Computed values

Ar at the Cu(111)/β-Si3N4(0001) coincidence interface, most stable solute position, Γ = 1/0.50 atoms/nm², 9:1 interface supercell, twisted by 0°, Si3N4 lattice strained -0.3% and -0.3% | r²SCAN (remark: an idealized interface, with no sites tried inside the Si3N4) | minimum Ar-Cu distance from the solute 2.45 Å | minimum Ar-N distance from the solute 2.77 Å | minimum Ar-Si distance from the solute 3.10 Å | Bader charge of solute Ar -0.10 e | site volume of the Ar solute from Voronoi tessellation 16.5 Å³